Computed values

[r2SCAN+rVV10] AlCu₂GaO₄ [P-3m1]: rigidity modulus = 76 GPa, Young's modulus of elasticity = 201 GPa
[r2SCAN+rVV10] S₂Sc₃Si [C2/m]: rigidity modulus = 66 GPa, Young's modulus of elasticity = 161 GPa
[DFT (r2SCAN)] Ni₄Si [I4/m]: rigidity modulus = 70 GPa, Young's modulus of elasticity = 191 GPa
[r2SCAN+rVV10] Ba₂Bi₃Ca₂ [C2/m]: rigidity modulus = 15 GPa, Young's modulus of elasticity = 39 GPa
[r2SCAN+rVV10] CdCl₃H [P2₁/m]: rigidity modulus = 9 GPa, Young's modulus of elasticity = 23 GPa
[DFT (r2SCAN)] AgCr2Te4 [Fd-3m]: rigidity modulus = 13 GPa, Young's modulus of elasticity = 37 GPa
[r2SCAN+rVV10] inverse spinel Fe₂NiO₄ [Imma]: rigidity modulus = 72 GPa, Young's modulus of elasticity = 194 GPa [experiment: Fe2NiO4 (Fd-3m): Young's modulus = 180 GPa; Fe2NiO4 (trevorite, Fd-3m): shear modulus = 71.3 GPa (ultrasonic)]
[r2SCAN+rVV10] AgBiOTe [P4/nmm]: rigidity modulus = 35 GPa, Young's modulus of elasticity = 90 GPa